First-principles data

Q: What does r²SCAN give for C substituting for Si at the coincidence interface of Si-terminated NiSi2(111) with Ta-terminated WC-type TaN(0001) (substituting on the most compressed Si site, one solute atom per 0.88 nm², matched at 7:12 surface cells, rotated by 10.9°, TaN strained by -1% and -1%) (remark: not checked against measurements; an idealized interface, with no sites tried inside the TaN)?
A: The segregation energy from its most stable form, off the lattice sites beside an empty Si site, in bulk NiSi2 (negative if bound) is -0.97 eV.

Q: What does PBEsol give for C substituting for Si at the coincidence NiSi2–TiN interface (Si-terminated NiSi2(111), Ti-terminated TiN(111)) (one solute atom per 0.88 nm², matched at 7:12 surface cells, rotated by 10.9°, TiN strained by -2.8% and -2.8%) (remark: not checked against measurements; an idealized interface, with no sites tried inside the TiN)?
A: The segregation energy from its most stable form, off the lattice sites beside an empty Si site, in bulk NiSi2 (negative if bound) (most stable site) is -2.21 eV.